r²SCAN run on HfO2 [Pca21], C on O's site next to a vacancy of O, charge +3, at a 3-fold site of O and a 4-fold site of O, C1 symmetry, atom: the defect's C, with 1 O and 3 Hf as neighbours finished: largest principal self-force constant with all other atoms frozen = 33.9 eV/Å², on-site force constant along the intermediate principal axis (all other atoms fixed) = 9.24 eV/Å², minimum principal value of the onsite force-constant tensor Φ_ii (all other atoms clamped) = 4.95 eV/Å²